formula; space group; system; method; remark; result
PdAl; P213; interstitial Al; r2SCAN + transition-state theory with r2SCAN vibrations; "this method missed its lab check on diffusion in compounds; its lowest form is Al on Pd's site plus Pd interstitial; the barrier is too low for transition-state theory"; log10 of the defect diffusion coefficient in cm²/s at 300 °C -4.1
the Si vacancy on Si-terminated ThSi2-type LaSi2(101); -; top atoms shifted to the lowest form found in the cut's own cell; r2SCAN + transition-state theory with r2SCAN vibrations; "this method missed its lab check on pure metals' adatoms; this form of the face wouldn't be stable in equilibrium"; log10 D_defect (cm²/s) at 300 °C, ∥ [010] -8.0
V_Si on Si-terminated C11b WSi2(101); -; ideal surface with the energetically preferred termination; r2SCAN + transition-state theory with r2SCAN vibrations; "this method missed its lab check on pure metals' adatoms; this ideal face wouldn't be stable in equilibrium"; log10 D_defect (cm²/s) at 300 °C, ∥ [010] -11.3